Computed values

Q: What does HSE06 give for the Be(La) defect in rhombohedral lanthanum aluminum oxide (remark: r2SCAN misplaces the host's 4f levels; the host's gap may be too narrow; not checked against measurements)?
A: The trap level Et − Ev (+1/−1) is 0.65 eV and the trap depth Ec − Et (+1/−1) is 4.82 eV.

Task: estimate the rev-vdW-DF2 result for Rh(C2H4)2(acac) adsorbed on Rh(211) precovered with 5.6 CH3 per nm² (1.78 nm² cell, acac: acetylacetonate).
Answer: q_ads (Bader) -0.26 e, adsorbate-induced work function change -0.47 eV and highest-frequency harmonic mode of the adsorbate 3105 cm⁻¹

Task: estimate the ωB97M-V/SMD//B3LYP-D4 result for the third intermediate (INT3) of Si–N bond cleavage by the F⁻ anion in water, SiF3–NHCH3 SiCN model cluster (3 further explicit waters, etchant at 1 mol/L, associative path; at this point: adduct).
Answer: Wiberg bond order between the central Si and the leaving N 0.41, IAO charge on the central Si atom 1.96 e, IAO partial charge of the leaving nitrogen atom -0.61 e and Wiberg bond order of the new Si–O bond 0.57

Task: estimate the r2SCAN result for an O atom (bonded to 2 Ga and 2 Zn; 2.76 Å from the defect) at an O vacancy (charge +2; the missing O was bonded to 2 Ga and 1 Zn; nearest metals Ga at 1.7 Å, Ga at 2.0 Å, Zn at 2.3 Å, Ga at 2.6 Å and Ga at 2.7 Å) in amorphous Ga-Zn oxide (Ga:Zn = 1:1) (remark: such values missed their lab check; a learned potential made the glass).
Answer: ¹⁷O quadrupolar coupling constant C_Q 2.22 MHz and η (EFG) 0.85

Q: What does HSE06 give for Al(Ge)-V(Ge) in germanium-I (ground-state configuration in each charge state)?
A: The minimum principal component of the elastic dipole tensor, charge state -2, Fermi level at the valence band maximum (positive for expansion) is -24.7 eV, the intermediate principal value of the elastic dipole tensor (positive = expansive) for charge state -2, Fermi level at the VBM is -8.6 eV and the maximum eigenvalue of the elastic dipole tensor Pij for q = -2 and EF = E_VBM (positive = expansive) is -3.3 eV.

Q: What does r²SCAN + harmonic transition-state theory give for a near-interface Ge dangling bond with three Ge back-bonds at Al2O3/Ge(001) (0.6 Å into the Ge from interface 2, the lower (001) face of Ge against Al2O3, total charge -1, reaction: Ge-H + H in a bond of the channel → bare Ge + H2) (remark: one path at one site in one model; the bonds that change differ from those named; the products have a lower arrangement; only H's modes are counted; no tunnelling; not checked against measurements)?
A: The hydrogen/deuterium rate ratio of the back reaction at 125 °C is 3.4 and the hydrogen/deuterium rate ratio of the back reaction at 400 °C is 2.5.

Q: What does PBEsol (partly with r²SCAN force constants) + T-matrix and Boltzmann transport give for the Fe(Si) defect in zinc-blende Ge0.5Si0.5 (ordered approximant, q = -2 defect with 4 unpaired e⁻, free-carrier scattering not included) (remark: the same calculation in r2SCAN missed its lab check on dopants that give free carriers; leaves out scattering by the defect's spin or reorientation; the real, disordered material conducts heat much less well; sensitive to a small gap between the defect's levels)?
A: The κph (T = 300 K, n_def = 1 × 10¹⁷ cm⁻³) is 108 W/m·K, the phonon thermal conductivity at 300 K and a defect density of 1 × 10¹⁸ cm⁻³ is 101 W/m·K, the lattice thermal conductivity κl (300 K, 1e19 defects/cm³) is 75.6 W/m·K, the lattice thermal conductivity κL (300 K, 1e20 defects/cm³) is 39.8 W/m·K and the κ_lat(300 K) at a defect concentration of 1×10²¹ cm⁻³ is 15.3 W/m·K.

Q: What does PBEsol + Landauer transport give for the bcc Mo(001) / 6.7 F atoms per nm² / bcc Mo(001) junction (listed from the bottom up, close-packed rows parallel) (remark: the same calculation in r2SCAN missed its lab check on sharp joins of pure metals; an idealized interface)?
A: The AR is 1.11 fΩ m², the ⟨R⟩, average electron reflection probability is 58.6 % and the area-normalized Landauer conductance is 0.5277 ×10¹⁵ S/m².

Task: estimate the r²SCAN+rVV10 result for Ba/W co-doped orthorhombic Pbcn Hf0.5Zr0.5O2 with 6.25% Ba and 6.25% W on the cation sites (fully relaxed, single Hf14Zr14Ba2W2O64 SQS).
Answer: average Bader charge of Ba 1.56 e, average Bader charge of Hf 2.72 e, average Bader charge of Zr 2.69 e, average Bader charge of W 3.14 e and average Bader charge of O -1.33 e

Q: What does TASK on r²SCAN geometries give for beryllium-doped GaP (F-43m) with a dopant concentration of 3.9×10²⁰ atoms/cm³ (1.56% of the gallium replaced) (periodically repeated neutral dopants, lattice constants fixed at the undoped r2SCAN values, no SOC) (remark: the same calculation in HSE06 missed its lab check)?
A: The computed doping-induced band gap change between the host-like band edges is -0.010 eV.

Task: estimate the PBE0-D3(BJ)//ωB97X-D3(BJ) result for the gas-phase oxygen transfer TaHCp2 + N2O → TaH(O)Cp2 + N2 (remark: the same calculation in ωB97M-V missed its lab check on activation energies; strong spin-orbit coupling is left out; a far lower saddle may exist).
Answer: ΔH‡(298 K) relative to separated reactants on the singlet surface -7.2 kJ/mol

Task: estimate the HSE06 on r²SCAN geometries result for a Ga atom (neighbours O at 1.84, 1.84 and 1.94 Å; H at 1.54 Å; nearest metal Ga at 2.96 Å; 1.54 Å from the defect) at an O vacancy holding one H (charge -1; as H on metal; the missing O was bonded to 3 Ga; nearest metals Ga at 1.8 Å, Ga at 1.8 Å, Ga at 1.9 Å, Zn at 3.6 Å and Ga at 3.6 Å) in a-Ga-Zn-O (cation ratio Ga:Zn = 5:1) (remark: such values missed their lab check; a learned potential made the glass; metals trap two of the electrons).
Answer: nuclear quadrupole coupling constant C_Q of ⁷¹Ga -33.0 MHz and η (EFG) 0.65

Task: estimate the PBEsol on rescaled r²SCAN geometries result for P trapped at a vacancy of Si in iridium monosilicide (No. 62) (remark: not checked against measurements; the lowest interstitial has a host atom off its site, which may take a high barrier to reach; in the undisturbed crystal it would dissolve less, bind to vacancies more strongly and perhaps move faster).
Answer: log10 of the vacancy concentration per host atom required to trap 50% of the P at 100 °C -72.6, log10 of the vacancy concentration per host atom required to trap 50% of the P at 400 °C -40.2 and log10 of the vacancy concentration per host atom required to trap 50% of the P at 800 °C -25.1

Q: What does r2SCAN give for the (10-10)-plane 180° domain wall of wz-CuI (IDB*, zigzag orientation, biaxial strain ε = +3% in the plane normal to [0001]) (remark: not checked against measurements; the functionals may have ended in unlike forms of the wall)?
A: The EDW is 47.7 mJ/m².

Task: estimate the r2SCAN result for substitutional Ga on the Ru site in amorphous Ru37Ta37N26 (avg. over sites) (remark: not checked against measurements; a learned potential made the glass; some hops differ from the host atom's; only 1 site gave a value; sites were chosen for an easy hop of the host's atom).
Answer: binding energy to a neighboring Ru vacancy (positive = attractive) -0.37 eV

Task: estimate the DD-PBE0 on HSE06 geometries result for Mg(Si)-S(O) in α-quartz silicon dioxide (q = -1, S = 1/2, approximately C1 symmetry).
Answer: total magnesium spin population 0.00 electrons, total oxygen spin population 0.16 electrons, total sulfur spin population 0.82 electrons and total silicon spin population 0.02 electrons

Q: What does PBEsol give for the band of the antisymmetric Ge-H stretch of GeH3 bonded to Si (2 modes per cell) at the reacting site after the step Ge2H6(g) → GeH3* + GeH3* (at two top atoms that face each other across a trough (bare Si and bare Si)) on (110)-oriented silicon with hydrogen surface termination outside the reaction site (in-plane cell area of 1.3 nm²) (remark: not checked against measurements; the product may have lower forms)?
A: The infrared band strength per cell for out-of-plane polarisation is 2.2 km/mol.

Task: estimate the r²SCAN+rVV10 result for the reaction Si-CH3 + CH3OH → Si-OCH3 + CH4 of one molecule with one Si-CH3 bond in a-SiC:H (42 at.% H, Si40C44H60) (lowest of all such bonds tested) (remark: this method missed its lab check on reaction energies; the glass is a bond-switching model).
Answer: reaction energy (relative to the gas-phase molecule and pristine glass, by-product in the gas phase, negative if exothermic) -1.48 eV

Task: estimate the binary-encounter-Bethe (BEB) theory on Hartree-Fock orbitals with an ωB97M-V threshold result for gaseous SiOI2 (name: diiodooxosilicon) (remark: not checked against measurements).
Answer: total electron-impact ionization cross section Q_ion(12 eV) 0.594 Å²

Q: What does rev-vdW-DF2 give for an ordered monolayer of the phosphonic acid C11H26NO3P (R-PO(OH)2 → RPO3H* + ½ H2, R = 11-aminoundecyl) on bare (100)-oriented copper surface (remark: this kind of calculation missed its lab check; at one density or more, a proton has passed between the heads, so the equation gives their average form)?
A: The SAM packing density with the lowest energy per adsorbate (3.94 vs 4.51 vs 5.26) is 4.51 molecules/nm².

Task: estimate the r²SCAN on HSE06 geometries result for N on O's site next to a vacancy of Mg in MgO (Fm-3m) (charge +1, spin 1, about Cs symmetry, nucleus: O with 6 Mg at 2.09 to 2.18 Å, 2.81 Å from the atom with the most spin, mean of 2 alike) (remark: in a test radical the isotropic part was over 25% off the all-electron value).
Answer: ¹⁷O Fermi contact term -1.70 MHz and anisotropic ¹⁷O hyperfine coupling constant b (A∥ = a + 2b) -1.94 MHz

Task: estimate the RPBE//r²SCAN+rVV10 result for the reaction OH* + tBuOH → OtBu* + H2O (surface group's replacement) on hydroxylated bixbyite In2O3(111) (3.4 bridging OH nm⁻²) (A = 1.78 nm² per surface cell) (remark: not checked against measurements).
Answer: reactant adsorption energy (negative if bound) -0.18 eV

Task: estimate the r²SCAN+rVV10 result for the band of the bend of IrH bonded to 9 Ir (the higher in wavenumber of 2 such; one mode per cell) at the reacting site after the step H2 → H* + H* (H2 dissociates at a bond to H) on Ir(111) with no preadsorbed species (in-plane cell area of 1.0 nm²) (remark: such values missed their lab check in r2SCAN+rVV10; the product may have lower forms).
Answer: ν̃_harm 461 cm⁻¹ and ω_harm (D in place of H) 327 cm⁻¹

Q: What does r2SCAN give for a Ga atom (bonded to 5 O; to 4 O without the defect; 4.00 Å from the defect) at interstitial H (charge +1; as a hydroxyl; nearest metals Ga at 2.4 Å, Ga at 2.5 Å, Ga at 2.9 Å, In at 3.0 Å and Ga at 3.1 Å) in a-In-Ga-O (cation ratio In:Ga = 1:5) (remark: not checked against measurements; a learned potential made the glass; includes a lasting rearrangement of the glass; without the cell's charged background, about 0.2 eV higher per unit of positive charge; with the core hole its sign may differ)?
A: The Ga 1s BE shift (initial state only) vs. mean Ga BE of the defect-free film is 0.32 eV and the initial-state ΔBE(Ga 1s) vs. the same atom without the defect is 0.11 eV.

Task: estimate the r2SCAN result for the Si(i) defect in c-boron monoarsenide (lowest-energy structure on the migration pathway) (remark: a rival form or path lies close; not checked against measurements).
Answer: lowest eigenvalue of the elastic dipole tensor in charge state 0 (positive for lattice expansion) 14.6 eV, intermediate eigenvalue of the elastic dipole tensor in charge state 0 (positive for lattice expansion) 20.1 eV and largest eigenvalue of the defect force-dipole tensor at charge 0 (positive when the defect expands the lattice) 38.8 eV

Q: What does HSE06 give for B adsorbed on free-standing single-layer 2H-MoSe2 (remark: the same atoms are lower as another defect; such values missed their lab check)?
A: The trap level Et − Ev (+2/+1) is -0.43 eV, the trap depth Ec − Et (+2/+1) is 2.41 eV, the Fermi-level position of the +2/+1 charge-state transition, with the vacuum level as zero is -6.16 eV, the trap level Et − Ev (+1/0) is 0.88 eV, the trap depth Ec − Et (+1/0) is 1.09 eV and the Fermi-level position of the +1/0 charge-state transition, with the vacuum level as zero is -4.84 eV.

Q: What does binary-encounter-Bethe (BEB) theory on G0W0 levels//ωB97X-D3(BJ) give for gaseous Sb(SiH3)2 (name: bis(silyl)antimony) (remark: not checked against measurements)?
A: The incident electron energy at maximum ionization cross section is 53 eV.

Task: estimate the HSE06 result for the Pd(Al) defect in ordered Ga0.875Al0.125As (No. 216) (ordered phase of the alloy) (remark: spin-orbit coupling matters here, and is left out; less sure for a partly filled d or f shell; a lower state may be missing).
Answer: trap level Et − Ev (−1/−2) 1.16 eV and trap depth Ec − Et (−1/−2) 0.33 eV

Q: What does HSE06 give for the Nb(Hf) defect in monoclinic hafnium dioxide (ground-state configuration in each charge state) (remark: not checked against measurements)?
A: The relaxation volume ΔV_rel of the -1 charge state, Fermi energy at the valence band edge is 1.9 Å³ and the relaxation volume in charge state -1 with the Fermi level at the conduction band minimum is 1.8 Å³.

Q: What does DD-PBE0 on HSE06 geometries give for Cu(Zn)-S(O) in wurtzite zinc(II) oxide (No. 186) (charge +1, spin 1, about Cs symmetry, nucleus: Cu with 3 O at 1.88 to 1.90 Å and 1 S at 2.24 Å, part of the defect and with the most spin) (remark: transition-metal guests' couplings missed their lab check; the orbital term is left out, and may be large)?
A: The axial hyperfine parameter b of copper-63 (A∥ = a_iso + 2b) is -43.7 MHz.

Q: What does HISS give for the Mg(Zr) defect in monoclinic zirconium oxide (spin magnetic moments of 2 and 1 μB in charge states +2 and +1, respectively) (remark: the same atoms are lower as another defect; such values missed their lab check)?
A: The emission FWHM at 0 K for electron capture in charge state +2 is 0.60 eV.

Task: estimate the rev-vdW-DF2 on r²SCAN+rVV10 geometries result for the reaction Y-O + HCl → Y-Cl + H-O of one molecule with one Y-O bond in amorphous Y2O3 (at one 2.16 Å bond picked as typical, with the attacked Y bonded to 5 O, and the leaving O to 4 Y at angles of 103°, 116° and 137° to the bond) (remark: the same calculation in r2SCAN+rVV10 missed its lab check on reaction energies; a learned potential made the glass; other bonds change too; the search is unsure in glasses with a metal; the molecule falls apart with no barrier; the attacked bond doesn't fully break; includes a lasting rearrangement of the glass).
Answer: energy change on reaction, starting from the free gas and the gas-free glass (negative when favoured) -0.14 eV